DFT results

Within optB88-vdW//r²SCAN+rVV10, the reaction [C2H5S]* + HfCl4 → Cl* + [C2H5S]HfCl3 at a full inhibitor layer of diethyl disulfide (bound by Et2S2 → 2 C2H5S*; 2.7 per nm²) on W (110), bare (1.48 nm² of surface per supercell) (remark: not checked against measurements) is found to have a ΔEr for forming the adsorbed products from the non-interacting reactants of -0.34 eV and an overall reaction energy, separated reactants to separated products of 0.95 eV.
Within HSE06 ΔSCF on r²SCAN geometries, an In atom (with a share of the trapped electrons; neighbours O at 2.11, 2.15 and 2.18 Å; nearest metal In at 2.84 Å; 1.31 Å from the defect) at an O vacancy (charge 0; the missing O was bonded to 3 In and 1 Zn; nearest metals In at 1.3 Å, In at 2.1 Å, Zn at 2.2 Å, In at 2.9 Å and Ga at 3.0 Å) in amorphous InGaZnO4 (a-InGaZnO4) (remark: not checked against measurements; a learned potential made the glass) is found to have an In 3d core-level binding energy shift relative to the In average in the defect-free film of 0.00 eV.
Within DFT (PBEsol), a Ga atom occupying a Ni lattice site in B2 NiAl in Pm-3m (remark: not checked against measurements) is found to have a formation energy change ΔE_form for a -1.5% hydrostatic change in cell volume of 107 meV, a formation energy change ΔE_form for a +1.5% hydrostatic change in cell volume of -106 meV, an E_f(ε) − E_f(0) for biaxial strain ε = -2% in the (001) plane of 87 meV, an E_f(ε) − E_f(0) for biaxial strain ε = +2% in the (001) plane of -114 meV, a formation energy change ΔE_form (uniaxial stress ∥ [100], -1% strain) of 12 meV and a formation energy change ΔE_form (uniaxial stress ∥ [100], +1% strain) of -17 meV.
Ru(C6H6)* → Ru* + C6H6* on the Ru(0001) surface was studied in harmonic transition-state theory on rev-vdW-DF2 (remark: this method missed its lab check on barriers; DFT didn't follow the whole path), where its log10 of the forward rate constant in s⁻¹ at 200 °C equals 5.4, its log10 of the forward rate constant in s⁻¹ at 300 °C equals 6.4, its log10 of the forward rate constant in s⁻¹ at 400 °C equals 7.1 and its log10 of the backward rate constant in site⁻¹ s⁻¹ at 300 °C and unit coverages equals 2.8.
Within DFT (r2SCAN), an In atom (bonded to 6 O; 2.62 Å from the defect) at interstitial H (charge -1; as a hydroxyl; nearest metals Zn at 2.2 Å, In at 2.4 Å, In at 2.6 Å, Ga at 2.7 Å and Zn at 3.2 Å) in amorphous In-Ga-Zn-O (In:Ga:Zn = 4:1:1) (remark: not checked against measurements; a learned potential made the glass; the structure isn't a minimum in HSE06; metals trap two of the electrons, and in HSE06 such forms are almost never as stable as charge +1; includes a lasting rearrangement of the glass; without the cell's charged background, about 0.2 eV higher per unit of positive charge; with the core hole its sign may differ) is found to have an initial-state In 1s core-level binding energy shift relative to the In average in the defect-free film of 0.08 eV and an In 1s binding energy shift in the initial-state approximation, relative to the same atom without the defect of 0.27 eV.
Within LAK on r²SCAN geometries, a Ga atom (bonded to 5 O; 3.50 Å from the defect) at interstitial H (charge -1; as H on metal; nearest metals Zn at 1.8 Å, In at 2.0 Å, In at 2.1 Å, Zn at 3.2 Å and In at 3.3 Å) in amorphous In-Ga-Zn-O (In:Ga:Zn = 10:1:1) (remark: such values missed their lab check; a learned potential made the glass; usually not the lowest form at this charge) is found to have a nuclear quadrupole coupling constant C_Q of ⁷¹Ga of 21.7 MHz.
a 2-atom Rh cluster on a free monolayer of MoS2, with one top S in 16 missing (lowest form found, unreacted with the surface) was studied in HSE06+D3(BJ)//r²SCAN+rVV10 (remark: the same calculation in r2SCAN+rVV10 missed its lab check), where its average energy per atom needed to remove all atoms of the cluster from the surface to vacuum as free atoms equals 3.80 eV.
4H-SiC (P63mc) with Al on 1.56% of the Si sites (7.6×10²⁰ cm⁻³) (periodic array of neutral dopants, site beside 4 C (hexagonal), at the undoped r2SCAN lattice, site symmetry 3m, no spin-orbit coupling) was studied in LAK on r²SCAN geometries (remark: not checked against measurements; another form is close in energy, and other methods may prefer it), where its EV − EF equals 0.121 eV and its energy difference between the conduction band edge and the Fermi level (Ec − EF) equals 3.100 eV.
N on O's site in β-Ga2O3 in C2/m (charge +2, spin 1/2, on the O site with 3 Ga at a mean 1.91 Å, about C1 symmetry, nucleus: Ga with 4 O at 1.79 to 1.96 Å, 2.8 Å from the atom with the most spin) was studied in hybrid DFT (HSE06) (remark: the isotropic part lacks core polarization), where its A_iso(⁶⁹Ga) equals -14.1 MHz and its ⁶⁹Ga anisotropic hyperfine parameter b (A∥ = a + 2b) equals 1.01 MHz.
F occupying the oxygen site in amorphous 3:1:2 In-Ga-Zn oxide (mean across sites) was studied in DFT (r2SCAN) (remark: a learned potential made the glass; not checked against measurements; some sites trap no further electrons; some of its traps are shallow in r2SCAN, and may ionise in a larger cell), where its (+/−) defect level below the bottom of the conduction band equals -1.00 eV.
The etch step (*N)2(*NH)Si(OCH3) + HF(g) + H2O(g) → (*N)2SiF(OCH3)···*NH2 + H2O(g) (HF adding across the Si-N back bond (to *NH), with H2O as the proton's relay) on β-Si3N4(0001) slab capped with 6.0 NH2/nm² and 6.0 NH/nm² (simulation box with 1.50 nm² in-plane area) was studied in RPBE//r²SCAN+rVV10 (remark: not checked against measurements), where its pre-reaction coadsorption energy of the two molecules (negative values indicate binding) equals -0.63 eV, its overall reaction energy (isolated reactants to isolated products) equals 0.78 eV, its energy of the adsorbed products relative to the separated reactants equals 0.64 eV and its desorption energy of the gas-phase product equals 0.14 eV.
Within transition-state theory on HSE06-D3(BJ)//r²SCAN+rVV10, the reaction O-[C4H12NSi]* + Hf(NMe2)4 → O-Hf(NMe2)3* + [C4H12NSi]NMe2 (Hf(NMe2)4 = tetrakis(dimethylamido)hafnium) at a full inhibitor layer of bis(dimethylamino)dimethylsilane (bound by SiMe2(NMe2)2 + H* → SiC4H12N* + C2H7N; 1.7 per nm²) on amorphous HfO2 with 6.7 OH per nm² (1.19 nm² cell, gas at 10 Pa) (remark: not checked against measurements; a higher saddle may lie on the way; an unconfirmed saddle; one patch of a glass that a learned potential made; other bonds change too; with estimated vibrations) is found to have a log10 of the first-order rate constant for reaction of the adsorbed species, in s⁻¹, at 250 °C of -12.8.
Within r²SCAN-D4/SMD//B3LYP-D4, aqueous Si-O scission with H2PO4⁻ as the etching species (Si(OH)3-OSiH3 cluster for SiO2) (3 additional explicit H₂O, etchant at 1 mol L⁻¹, associative reaction path) (remark: this method missed its lab check; in ωB97M-V/SMD it lies below a neighboring minimum, so is no barrier from that side) is found to have a Gibbs free energy change from the isolated reactants to transition state 3 (silicon–oxygen bond scission) at 25 °C of 59.5 kJ/mol.
the gas-phase silylation reaction BCl3 + Si2H6 → BCl2SiH3 + SiH3Cl was studied in ωB97X-D3(BJ), where its entropy of activation at 298 K and 1 bar (singlet pathway, from separated reactants) equals -167.8 J/(mol K) and its ZPVE term in the enthalpy barrier for the singlet channel with respect to infinitely separated reactants equals 8.9 kJ/mol.
HCN_ads → CN_ads + H_ads on silicon-terminated TaSi2(10-12) was studied in optB88-vdW//rev-vdW-DF2 (remark: not checked against measurements; the surface itself rearranges), where its ΔE of reaction with adsorbates at infinite separation equals 0.37 eV.
Within optB88-vdW//rev-vdW-DF2, the reaction MoBr4* + Si* → MoBr3* + SiBr* on Mo/Si-terminated tetragonal MoSi2(110) (remark: the same calculation in rev-vdW-DF2 missed its lab check) is found to have a reaction barrier referenced to the separately adsorbed reactants of 1.05 eV.